Computed values

When Ba2ZrFeO6 (space group Fm-3m) (pressure: 6 GPa) is calculated with PBEsol, the net moment is 0.20 μB per atom.
When TiCo (space group Pm-3m) is calculated with PBE (remark: doubtful), the net moment is 0.39 μB per atom.
When Rb5Fe2MnO6 (space group I-42d) is calculated with PBE+U, the net moment is 0.86 μB per atom.
We ran r2SCAN on PtPd4CoSi3 (space group Pm) and found that its net moment is 0.15 μB per atom.
When MnAuSi (space group Cm) is calculated with PBE, the net moment is 0.36 μB per atom.
We ran PBEsol on NbMoO5 (space group Amm2) ((001) plane strained biaxially by +1.2%) and found that its net moment is 0.09 μB per atom.
When K2PdNi3O6 (space group C2/m) is calculated with r2SCAN, the net moment is 0.00 μB per atom.
We ran r2SCAN+rVV10 on Ni2Cu2N (space group P4/mmm) and found that its net moment is 0.14 μB per atom.
We ran PBE on MnFe2Pt2Co7 (space group Pmm2) (+1.5% shear strain between [100] and [010]) and found that its net moment is 1.75 μB per atom.
When iron ditelluride (space group P-3m1) is calculated with rev-vdW-DF2 (remark: not the ground state), the net moment is 0.35 μB per atom.
When EuIr2Ge2 (space group I4/mmm) is calculated with PBE, the net moment is 1.38 μB per atom.
We ran r2SCAN on Ta4Co6RuCu (space group Cm) and found that its net moment is 0.75 μB per atom.